hydroxylated m-HfO2(001) at a bridging OH coverage of 7.6 nm⁻², surface Hf atom (bonded to 6 O, and to N of the adsorbate; 1.0 Å below the adsorbate-free surface's top heavy atom; one of 2 alike) beside intact adsorbed Hf(NMe2)4, coverage 0.95 per nm² by PBEsol ΔSCF on r2SCAN+rVV10 geometries (remark: its lab check passed, but had no case like this; at best metastable, as a reacted form is lower; less sure for a transition metal in a compound) -> Hf 4f7/2 binding energy shift relative to the substrate peak -0.15 eV
wurtzite GaN (space group P63mc), pair made of a vacant nitrogen site and phosphorus at the nitrogen position, charge +3, Cs symmetry by HSE06 at r2SCAN's lattice -> interatomic distance d_P–Ga from the defect P, averaged over 4 adjacent Ga atoms 2.222 Å
reaction N2H4* → 2 NH2* on Ir(211) precovered with 1.6 hfac per nm², 1.82 nm² cell, hfac: hexafluoroacetylacetonate by r2SCAN+rVV10//rev-vdW-DF2 (remark: the same calculation in rev-vdW-DF2 missed its lab check on clean surfaces' barriers; the clean surface's cell may differ in width) -> transition-state energy relative to that on the clean surface, both referenced to the gas phase -0.60 eV
AuAl intermetallic (space group P21/m), pair made of a vacant aluminum site and an oxygen interstitial, vacancy on the 2e Al site whose nearest neighbor is Au at 2.61 Å, cell with β = 92° by r2SCAN (remark: not checked against measurements; a lower pair with a displaced host atom isn't counted; only metastable, as the same atoms are lower as a pair) -> formation energy relative to the most stable O site in the extreme Au-rich limit, where a native defect has zero formation energy 1.25 eV, formation energy relative to the most stable O site in the extreme Al-rich limit, where a native defect has zero formation energy 3.18 eV, relative formation energy of O (most stable site = 0) at chemical potentials midway between the two limits 2.21 eV
Ta2O5 (amorphous, 4.7 surface OH per nm²), C atom (in C6H15O3Ti; bonded to 3 H and C; one of 4 alike) of the adsorbed product of the step O-Ti(OiPr)3* + H2O → O-Ti(OH)(OiPr)2* + iPrOH (earlier: Ti(OiPr)4 binds at O-H and loses OiPr as iPrOH), coverage 0.79 per nm² by r2SCAN on r2SCAN+rVV10 geometries (remark: one small patch, and a learned potential made the glass; the surface is metastable, as it has a lower form; the product may have lower forms) -> ground-state QTAIM charge of C 0.00 e, q_Bader(C) with the core hole (hole charge included) -1.11 e, ΔN_Bader of the adsorbate (core-hole state minus ground state, overestimates charge transfer) 0.08, initial-state ΔBE(C 1s) range across like atoms (max − min) 0.24 eV
α-Al2O3 (space group R-3c), Si on Al's site next to Y on Al's site, charge +1, atom: Y with 9 O at 2.05 to 2.99 Å, part of the defect by HSE06 ΔSCF on r2SCAN geometries (remark: such values missed their lab check, which had only other elements) -> Y 3d binding energy minus that of yttrium substituting for aluminum in charge state 0 0.52 eV
(111)-oriented germanium in which every top surface atom carries one H atom, etch step (*Ge)3GeH + CF3(g) → (*Ge)3Ge• + CHF3(g) (CF3• taking H), 1.25 nm² cell by HSE06-D3(BJ)//r2SCAN+rVV10 with a ωB97M-V cluster correction (remark: not checked against measurements) -> pre-reaction adsorption energy (negative = favorable) -0.11 eV, reaction energy ΔEr (free reactants → free products) -1.63 eV, ΔE_rxn from isolated reactants to adsorbed products (before desorption) -1.76 eV, energy required to desorb the volatile reaction product 0.13 eV
Rh(CH2CHCH2)3 on H/Rh(111) at an H precoverage of 5.1 atoms/nm², 1.57 nm² cell by rev-vdW-DF2 -> C-H bond length of the adsorbed species 1.24 Å